Calculated properties

Compound  Symmetry  Functional  Remark  Energy relative to the composition-weighted average of Sc3AlN4 and In3AlN4 in their Pmmm forms [meV per atom]
ScIn2AlN4  Pmmm  MACE-MPA-0 (machine-learned potential)  doubtful: the cell and its end members may not have kept one structure  39.33